clean W(110), tetrakis(dimethylamido)hafnium adsorbed on a full inhibitor layer of 2,2,6,6-tetramethyl-3,5-heptanedione (enol) (bound by Hthd → C11H19O2* + ½ H2; 1.3 per nm²), less one molecule per cell,, 1.48 nm² cell, gas at 10 Pa by transition-state theory on r²SCAN+rVV10 (remark: not checked against measurements; with estimated vibrations) → log10(equilibrium coverage) of the molecularly adsorbed species at 250 °C, as a fraction of sites and with reactions neglected 0.0
a-SiO2 with a surface OH coverage of 4.1 per nm², MoO2Cl2 adsorbed on a full inhibitor layer of benzotriazole (bound by benzotriazole + OH* → C6H4N3* + H2O; 2.1 per nm²), less one molecule per cell,, 1.45 nm² cell, gas at 10 Pa by transition-state theory on r²SCAN+rVV10 (remark: not checked against measurements; a better pose may have been missed; one patch of a glass that a learned potential made; the reference layer relaxed to a lower form; the slab has a lower form; with estimated vibrations) → log10(equilibrium coverage) of the molecularly adsorbed species at 400 °C, as a fraction of sites and with reactions neglected -7.0
bare Ru(0001), dichlorobis(cyclopentadienyl)hafnium adsorbed on a full inhibitor layer of aniline (bound by aniline → C6H6N* + ½ H2; 1.9 per nm²), less one molecule per cell,, 1.57 nm² cell, gas at 10 Pa by transition-state theory on optB88-vdW//r²SCAN+rVV10 (remark: not checked against measurements; with estimated vibrations) → log10(equilibrium coverage) of the molecularly adsorbed species at 250 °C, as a fraction of sites and with reactions neglected -1.3
a-Al2O3 with a surface OH coverage of 7.2 per nm², tetrakis(dimethylamido)hafnium adsorbed on a full inhibitor layer of bis(dimethylamino)dimethylsilane (bound by SiMe2(NMe2)2 + H* → SiC4H12N* + C2H7N; 1.8 per nm²), 1.11 nm² cell, gas at 10 Pa by transition-state theory on rev-vdW-DF2//r²SCAN+rVV10 (remark: not checked against measurements; one patch of a glass that a learned potential made; the slab has a lower form; with estimated vibrations) → log10(equilibrium coverage) of the molecularly adsorbed species at 250 °C, as a fraction of sites and with reactions neglected -10.8
clean (100) surface of TiN, tris(dimethylamino)(methyl)silane adsorbed, 1.16 nm² cell, gas at 10 Pa by transition-state theory on optB88-vdW//r²SCAN+rVV10 (remark: not checked against measurements) → log10(equilibrium coverage) of the molecularly adsorbed species at 250 °C, as a fraction of sites and with reactions neglected -6.2
OH/NH-covered β-Si3N4(0001), with 6.0 OH nm⁻² and 6.0 NH nm⁻², H2O adsorbed on a full inhibitor layer of bis(dimethylamino)dimethylsilane (bound by SiMe2(NMe2)2 + H* → SiC4H12N* + C2H7N; 2.0 per nm²), 1.50 nm² cell, gas at 10 Pa by transition-state theory on optB88-vdW//r²SCAN+rVV10 (remark: r2SCAN+rVV10 missed its lab check on layers' densities and losses; the slab has a lower form) → log10(equilibrium coverage) of the molecularly adsorbed species at 250 °C, as a fraction of sites and with reactions neglected -9.3
a-HfO2 with a surface OH coverage of 6.7 per nm², bis(cyclopentadienyl)dimethylhafnium adsorbed on a full inhibitor layer of (dimethylamino)trimethylsilane (bound by SiMe3(NMe2) + H* → SiC3H9* + C2H7N; 2.5 per nm²), less one molecule per cell,, 1.19 nm² cell, gas at 10 Pa by transition-state theory on ωB97M-V//r²SCAN+rVV10 (remark: not checked against measurements; one patch of a glass that a learned potential made; with estimated vibrations) → log10(equilibrium coverage) of the molecularly adsorbed species at 250 °C, as a fraction of sites and with reactions neglected -2.8
bare Cu(111), MoCl5 adsorbed on a full inhibitor layer of butanethiol (bound by BuSH → C4H9S* + ½ H2; 6.1 per nm²), less one molecule per cell,, 1.48 nm² cell, gas at 10 Pa by transition-state theory on optB88-vdW//r²SCAN+rVV10 (remark: not checked against measurements; each molecule is taken to wait as the bound ion; it binds more strongly between the inhibitors; the adsorbed precursor is ionized, so this holds only at about one per cell; with estimated vibrations) → log10(equilibrium coverage) of the molecularly adsorbed species at 400 °C, as a fraction of sites and with reactions neglected -1.5
clean Mo(110), (dimethylamino)dimethyl(octyl)silane adsorbed, 1.54 nm² cell, gas at 10 Pa by transition-state theory on optB88-vdW//r²SCAN+rVV10 (remark: not checked against measurements; crowded by its periodic images) → log10(equilibrium coverage) of the molecularly adsorbed species at 250 °C, as a fraction of sites and with reactions neglected 0.0